- Mg3AsBr3 (Pm, monoclinic): PET-OMAD-S+D3(BJ) (machine-learned potential) (remark: doubtful: it relaxed to a cell whose proportions differ from the given one's by over 8%) shear modulus (VRH average) 5.38 GPa, polycrystalline Young's modulus (Hill) 14.23 GPa, Hill-averaged Poisson ratio 0.322, aggregate compressional wave velocity V$_{P}$ 2.502 km s⁻¹, polycrystalline shear wave velocity 1.282 km s⁻¹, elastic Debye temperature θ$_{D}$ 140.7 K
- YGaCO (R$\bar{3}$m): SevenNet-l3i5+D3(BJ) (machine-learned potential) shear modulus (VRH average) 78.53 GPa, polycrystalline Young's modulus (Hill) 200.5 GPa, c$_{11}$ 262.5 GPa, c$_{12}$ 90.92 GPa, c$_{13}$ 101.2 GPa, c$_{33}$ 234.5 GPa
- TaNbCo$_{3}$Ni (R3m): SevenNet-l3i5 (machine-learned potential) shear modulus (VRH average) 77.91 GPa, polycrystalline Young's modulus (Hill) 210.6 GPa, c$_{11}$ 353.2 GPa, c$_{12}$ 184.2 GPa, c$_{13}$ 173.4 GPa, c$_{33}$ 362.8 GPa
- ScRh$_{3}$B$_{2}$ (P6/mmm): PET-OMAD-S (machine-learned potential) shear modulus (VRH average) 96.60 GPa, polycrystalline Young's modulus (Hill) 253.4 GPa, c$_{11}$ 371.4 GPa, c$_{12}$ 110.8 GPa, c$_{13}$ 194.3 GPa, c$_{33}$ 278.7 GPa
- Nb$_{3}$Mo$_{3}$AgAl (R3): MACE-MPA-0 (machine-learned potential) shear modulus (VRH average) 67.24 GPa, polycrystalline Young's modulus (Hill) 177.9 GPa, c$_{11}$ 259.0 GPa, c$_{12}$ 124.2 GPa, c$_{13}$ 129.5 GPa, c$_{33}$ 223.0 GPa
- Cu$_{8}$Ag (I4/mmm): EAM (force field) shear modulus (VRH average) 23.32 GPa, polycrystalline Young's modulus (Hill) 65.51 GPa, c$_{11}$ 154.4 GPa, c$_{12}$ 73.56 GPa, c$_{13}$ 112.6 GPa, c$_{33}$ 133.3 GPa
- Sn$_{5}$S$_{4}$Se (R$\bar{3}$m): DFT (PBEsol) shear modulus (VRH average) 31.02 GPa, polycrystalline Young's modulus (Hill) 79.35 GPa, c$_{11}$ 100.0 GPa, c$_{12}$ 33.76 GPa, c$_{13}$ 46.99 GPa, c$_{33}$ 82.89 GPa
- ZnSnS$_{2}$ (C2/m): PET-OMat-S (machine-learned potential) shear modulus (VRH average) 18.46 GPa, polycrystalline Young's modulus (Hill) 48.66 GPa, Hill-averaged Poisson ratio 0.318, aggregate compressional wave velocity V$_{P}$ 3.770 km s⁻¹, polycrystalline shear wave velocity 1.946 km s⁻¹, elastic Debye temperature θ$_{D}$ 234.6 K
- NbAgCo$_{3}$Ni (R3m): MACE-MPA-0 (machine-learned potential) shear modulus (VRH average) 87.57 GPa, polycrystalline Young's modulus (Hill) 229.6 GPa, highest zone-center phonon frequency of the computed cell 304.8 cm^-1, mixing energy relative to NbAgCo$_{4}$ and NbAgNi$_{4}$ in the F$\bar{4}$3m structure 5.764 meV/atom, Hill-averaged Poisson ratio 0.311, aggregate compressional wave velocity V$_{P}$ 5.825 km s⁻¹
- CsBaGaCl$_{6}$ (P312): DFT (PBEsol) shear modulus (VRH average) 4.08 GPa, polycrystalline Young's modulus (Hill) 11.06 GPa, c$_{11}$ 25.20 GPa, c$_{12}$ 18.20 GPa, c$_{13}$ 8.59 GPa
- Ti$_{4}$Mg$_{3}$ (P6/mmm): PET-MAD-S 1.6 (machine-learned potential) shear modulus (VRH average) 26.74 GPa, polycrystalline Young's modulus (Hill) 71.97 GPa, c$_{11}$ 119.2 GPa, c$_{12}$ 60.12 GPa, c$_{13}$ 50.26 GPa, c$_{33}$ 141.2 GPa
- Na$_{3}$Ir$_{3}$Se$_{5}$S (Cm): DFT (PBEsol) shear modulus (VRH average) 30.80 GPa, polycrystalline Young's modulus (Hill) 79.20 GPa, highest zone-center phonon frequency of the computed cell 309.1 cm^-1, mixing energy relative to NaIrS$_{2}$ and NaIrSe$_{2}$ in the R$\bar{3}$m structure 5.339 meV/atom, Hill-averaged Poisson ratio 0.286, aggregate compressional wave velocity V$_{P}$ 3.701 km s⁻¹
- Cd$_{2}$HgSSe$_{2}$ (P3m1): PBEsol+D3(BJ) shear modulus (VRH average) 13.28 GPa, polycrystalline Young's modulus (Hill) 37.07 GPa, c$_{11}$ 81.50 GPa, c$_{12}$ 49.40 GPa, c$_{13}$ 45.32 GPa, c$_{33}$ 87.28 GPa
- Zn$_{2}$SeTe (R$\bar{3}$m): PET-OMAD-S (machine-learned potential) shear modulus (VRH average) 25.99 GPa, polycrystalline Young's modulus (Hill) 69.17 GPa, c$_{11}$ 94.85 GPa, c$_{12}$ 58.28 GPa, c$_{13}$ 48.95 GPa, c$_{33}$ 110.0 GPa
- Cs3K3TeS2Se3 (R3): PET-MAD-S 1.6 (machine-learned potential) shear modulus (VRH average) 7.64 GPa, polycrystalline Young's modulus (Hill) 19.51 GPa, c$_{11}$ 26.01 GPa, c$_{12}$ 13.60 GPa, c$_{13}$ 8.03 GPa, c$_{33}$ 22.01 GPa
- Cu2Ag2In (Cm): PET-OMAD-S (machine-learned potential) (remark: doubtful: it relaxed to a cell whose proportions differ from the given one's by over 8%) shear modulus (VRH average) 19.79 GPa, polycrystalline Young's modulus (Hill) 56.07 GPa, highest zone-center phonon frequency of the computed cell 178.4 cm^-1, mixing energy relative to Ag$_{4}$In and Cu$_{4}$In in the I4/m structure 54.80 meV/atom, Hill-averaged Poisson ratio 0.416, aggregate compressional wave velocity V$_{P}$ 3.740 km s⁻¹
- Ga2PbBr6 (R3): SevenNet-0+D3(BJ) (machine-learned potential) shear modulus (VRH average) 4.04 GPa, polycrystalline Young's modulus (Hill) 11.02 GPa, c$_{11}$ 21.84 GPa, c$_{12}$ 9.53 GPa, c$_{13}$ 8.19 GPa, c$_{33}$ 26.82 GPa
- Sc$_{6}$Co$_{2}$Ni$_{3}$Pt (I4mm): PET-OMat-S (machine-learned potential) shear modulus (VRH average) 40.66 GPa, polycrystalline Young's modulus (Hill) 108.8 GPa, highest zone-center phonon frequency of the computed cell 266.0 cm^-1, mixing energy relative to Sc$_{3}$CoNi$_{2}$ and Sc$_{3}$CoPt$_{2}$ in the P4/mmm structure -4.421 meV/atom, Hill-averaged Poisson ratio 0.338, aggregate compressional wave velocity V$_{P}$ 5.038 km s⁻¹
- Pt$_{2}$Al (Cmc2$_{1}$): EAM (force field) (remark: doubtful: it relaxed to a cell whose proportions differ from the given one's by over 8%) shear modulus (VRH average) 35.48 GPa, polycrystalline Young's modulus (Hill) 100.0 GPa, Hill-averaged Poisson ratio 0.409, aggregate compressional wave velocity V$_{P}$ 3.932 km s⁻¹, polycrystalline shear wave velocity 1.542 km s⁻¹, elastic Debye temperature θ$_{D}$ 208.8 K
- La2Ir2GeSi (P4mm): PET-MAD-S 1.6 (machine-learned potential) shear modulus (VRH average) 43.33 GPa, polycrystalline Young's modulus (Hill) 102.8 GPa, c$_{11}$ 181.2 GPa, c$_{12}$ 57.17 GPa, c$_{13}$ 27.87 GPa, c$_{33}$ 41.28 GPa
- CaCdZn$_{2}$S$_{4}$ (Amm2): MACE-MPA-0+D3(BJ) (machine-learned potential) shear modulus (VRH average) 9.72 GPa, polycrystalline Young's modulus (Hill) 27.63 GPa, Hill-averaged Poisson ratio 0.421, aggregate compressional wave velocity V$_{P}$ 4.410 km s⁻¹, polycrystalline shear wave velocity 1.629 km s⁻¹, elastic Debye temperature θ$_{D}$ 192.7 K
- BaScTe$_{3}$ (C2/m): PET-OMat-S (machine-learned potential) (remark: doubtful: it relaxed to a cell whose proportions differ from the given one's by over 8%) shear modulus (VRH average) 11.61 GPa, polycrystalline Young's modulus (Hill) 29.96 GPa, Hill-averaged Poisson ratio 0.291, aggregate compressional wave velocity V$_{P}$ 2.872 km s⁻¹, polycrystalline shear wave velocity 1.560 km s⁻¹, elastic Debye temperature θ$_{D}$ 152.4 K
- Pt3Pd6TlCd2 (C2/m): MACE-MPA-0 (machine-learned potential) shear modulus (VRH average) 43.54 GPa, polycrystalline Young's modulus (Hill) 117.8 GPa, highest zone-center phonon frequency of the computed cell 177.1 cm^-1, Hill-averaged Poisson ratio 0.353, aggregate compressional wave velocity V$_{P}$ 3.756 km s⁻¹, polycrystalline shear wave velocity 1.789 km s⁻¹
- Sr3PdAs4 (Immm): HSE12s shear modulus (VRH average) 21.56 GPa, polycrystalline Young's modulus (Hill) 57.06 GPa, Hill-averaged Poisson ratio 0.323, aggregate compressional wave velocity V$_{P}$ 4.025 km s⁻¹, polycrystalline shear wave velocity 2.057 km s⁻¹, elastic Debye temperature θ$_{D}$ 228.0 K
- CoCrF6 (R-3): PET-OMat-S (machine-learned potential) (remark: not the ground state) shear modulus (VRH average) 33.65 GPa, polycrystalline Young's modulus (Hill) 77.22 GPa, c$_{11}$ 73.71 GPa, c$_{12}$ -10.07 GPa, c$_{13}$ 35.08 GPa, c$_{33}$ 104.7 GPa
- Pt3ZnGa2 (P4/mmm): PET-OMat-S (machine-learned potential) shear modulus (VRH average) 30.62 GPa, polycrystalline Young's modulus (Hill) 86.51 GPa, c$_{11}$ 183.4 GPa, c$_{12}$ 169.8 GPa, c$_{13}$ 119.2 GPa, c$_{33}$ 311.6 GPa
- In2Ga3P3Te3 (Pmm2): MACE-MPA-0 (machine-learned potential) shear modulus (VRH average) 21.74 GPa, polycrystalline Young's modulus (Hill) 56.38 GPa, Hill-averaged Poisson ratio 0.297, aggregate compressional wave velocity V$_{P}$ 3.869 km s⁻¹, polycrystalline shear wave velocity 2.080 km s⁻¹, elastic Debye temperature θ$_{D}$ 229.1 K
- wurtzite magnesium sulphide (P6$_{3}$mc), started as wurtzite: DFT (PBEsol) shear modulus (VRH average) 17.81 GPa, polycrystalline Young's modulus (Hill) 48.48 GPa, structural energy difference relative to the P42/mnm form -29.22 meV/atom, Hill-averaged Poisson ratio 0.361, aggregate compressional wave velocity V$_{P}$ 6.279 km s⁻¹
- Y2Au2Al (Cmmm): PET-MAD-S 1.6 (machine-learned potential) shear modulus (VRH average) 36.99 GPa, polycrystalline Young's modulus (Hill) 95.85 GPa, Hill-averaged Poisson ratio 0.296, aggregate compressional wave velocity V$_{P}$ 3.799 km s⁻¹, polycrystalline shear wave velocity 2.046 km s⁻¹, elastic Debye temperature θ$_{D}$ 240.9 K
- Zr$_{2}$NbSb (Ama2): SevenNet-0 (machine-learned potential) shear modulus (VRH average) 40.81 GPa, polycrystalline Young's modulus (Hill) 110.2 GPa, Hill-averaged Poisson ratio 0.351, aggregate compressional wave velocity V$_{P}$ 4.769 km s⁻¹, polycrystalline shear wave velocity 2.287 km s⁻¹, elastic Debye temperature θ$_{D}$ 276.9 K
- NaAgAlF$_{6}$ (C2): DFT (PBEsol) shear modulus (VRH average) 15.23 GPa, polycrystalline Young's modulus (Hill) 39.66 GPa, Hill-averaged Poisson ratio 0.302, aggregate compressional wave velocity V$_{P}$ 3.795 km s⁻¹, polycrystalline shear wave velocity 2.022 km s⁻¹, elastic Debye temperature θ$_{D}$ 282.7 K
- WPd$_{2}$Ag (P4/mmm): EAM (force field) shear modulus (VRH average) 33.00 GPa, polycrystalline Young's modulus (Hill) 91.14 GPa, c$_{11}$ 204.5 GPa, c$_{12}$ 74.36 GPa, c$_{13}$ 109.4 GPa, c$_{33}$ 153.2 GPa